{"formula": "V_C near the nitrided SiO2/4H-SiC interface on the polar faces", "case": "1.3 Å into the 4H-SiC from interface 1, the Si face, (0001), of 4H-SiC against nitrided SiO2, at a site bonded to 4 Si", "xc": "HSE06", "remark": "one site in one model; the defect moves or rebonds away from this site; this method missed its lab check; includes rebonding", "vertical charge transition level (charge +1 to 0) above the valence-band maximum of 4H-SiC [eV]": 2.72, "E_relax after vertical transition (+1 → 0) [eV]": 0.82, "vertical charge transition level (charge 0 to +1) above the valence-band maximum of 4H-SiC [eV]": 0.64, "E_relax after vertical transition (0 → +1) [eV]": 1.26, "mass-weighted displacement ΔQ between charge states +1 and 0 [amu^½ Å]": 11.5}